Simulation summary

Within r2SCAN, averaged at 300 K, SnMg$_2$O$_4$ (Cmmm) is found to have a mean hole mass of 2.37 mₑ.

Within a calculation of effective masses (r2SCAN on HSE06's structure, without spin-orbit coupling), Pb$_4$GeS$_5$ (P1) is found to have a mean hole mass of 0.69 mₑ, a density-of-states mass of the electrons of 0.41 mₑ, an electron mass in the lightest direction of 0.24 mₑ, an electron mass in the heaviest direction of 0.33 mₑ, an electrons' distance to the next band at their edge of 0.86 eV and a density-of-states mass of the holes of 1.27 mₑ.

Within r2SCAN+rVV10, averaged at 300 K, Tl2PdI4 (P4/mmm) is found to have a mean hole mass of 0.54 mₑ.

AlReSi (Fmm2) was studied in r2SCAN, averaged at 300 K, where its mean hole mass equals 0.31 mₑ.